Task: estimate the r2SCAN on r2SCAN+rVV10 geometries result for a surface O atom (bonded to H and 2 Al, and to Hf of the adsorbate; donating an H bond to O; 1.3 Å below the adsorbate-free surface's top heavy atom) beside intact adsorbed Hf(OtBu)4 on amorphous Al2O3 surface at a coverage of 7.2 OH per nm² (θ = 0.45 nm⁻²) (remark: one small patch, and a learned potential made the glass; the surface is metastable, as it has a lower form; partly dissociated, with a bond stretched by over 18%; a bond of the surface opens).
Answer: Bader charge of O (ground state) -1.50 e and Bader charge of O (with the core hole, counting its charge) -0.93 e

Q: What does r2SCAN on r2SCAN+rVV10 geometries give for a surface O atom (bonded to H and 2 Zr, and to Hf of the adsorbate; 0.2 Å above the adsorbate-free surface's top heavy atom) beside the adsorbed product of the step O-Hf(NMe2)3* + H2O → O-Hf(NMe2)2(OH)* + HNMe2 (earlier: Hf(NMe2)4 binds at O-H and loses NMe2 as HNMe2) on hydroxylated (001) surface of monoclinic ZrO2 with 7.5 bridging OH groups per nm² (θ = 0.93 nm⁻²) (remark: the product may have lower forms)?
A: The Bader charge of O (ground state) is -1.35 e and the Bader charge of O (with the core hole, counting its charge) is -0.87 e.

Q: What does r2SCAN on r2SCAN+rVV10 geometries give for a surface O atom (bonded to H and Si, and to V of the adsorbate; level with the adsorbate-free surface's top heavy atom) beside the adsorbed product of the step O-VCl3* + H2O + H2O → O-VCl2(OH)* + HCl + H2O (earlier: VCl4 binds at O-H and loses Cl as HCl) on α-cristobalite SiO2(101) surface with 4.9 single silanol groups per nm² (θ = 0.61 nm⁻²) (remark: the product may have lower forms)?
A: The Bader charge of O (ground state) is -1.42 e and the Bader charge of O (with the core hole, counting its charge) is -1.01 e.

Task: estimate the r2SCAN result for Ta on Hf's site next to Y on Hf's site in monoclinic HfO2 (space group P21/c) (charge 0).
Answer: Bader charge of O (one atom 0.6 Å from the defect's centre) -1.24 e, Bader charge of O (mean over 2 atoms 2.4 Å from the defect's centre) -1.31 e, Bader charge of O (one atom 2.5 Å from the defect's centre) -1.31 e, Bader charge of O (one atom 2.8 Å from the defect's centre) -1.25 e, Bader charge of O (one atom 2.9 Å from the defect's centre) -1.34 e and Bader charge of O (one atom 3.0 Å from the defect's centre, the lower in value of 2 sorts there) -1.36 e